DFT results

[PET-MAD, on structures that it relaxed and DFT didn't] Ti3SnO (space group Pm-3m), (100) surface (remark: on the Ti2O side of (100), next to Ti): energy barrier for dissociating gaseous NH3 on the surface from a machine learning force field (MLFF), with structures optimised by the same model = 0.01 eV, dissociation barrier of adsorbed NH3 (MLIP, on MLIP-relaxed structures) = 0.77 eV, energy of the NH3 dissociation transition state, optimised and evaluated with a machine-learned interatomic potential = 0.013 eV, MLIP energy of adjacent coadsorbed NH3 fragments (MLIP-relaxed structures) = -1.91 eV
[PET-MAD, on structures that it relaxed and DFT didn't] lithium nickel tin oxide Li2NiSnO4 (space group I-4m2), (100) surface plane (remark: on (100), N next to Sn, H to Ni): energy barrier for dissociating gaseous NH3 on the surface from a machine learning force field (MLFF), with structures optimised by the same model = 1.47 eV, dissociation barrier of adsorbed NH3 (MLIP, on MLIP-relaxed structures) = 2.39 eV, energy of the NH3 dissociation transition state, optimised and evaluated with a machine-learned interatomic potential = 1.471 eV, MLIP energy of adjacent coadsorbed NH3 fragments (MLIP-relaxed structures) = 1.25 eV
[PET-MAD, on structures that it relaxed and DFT didn't] ytterbium germanide Yb3Ge5 (space group P-62m), (10-10) surface plane (remark: on the Ge side of (10−10), next to Ge and Yb): energy barrier for dissociating gaseous NH3 on the surface from a machine learning force field (MLFF), with structures optimised by the same model = 0.82 eV, dissociation barrier of adsorbed NH3 (MLIP, on MLIP-relaxed structures) = 1.65 eV, energy of the NH3 dissociation transition state, optimised and evaluated with a machine-learned interatomic potential = 0.817 eV, MLIP energy of adjacent coadsorbed NH3 fragments (MLIP-relaxed structures) = -0.09 eV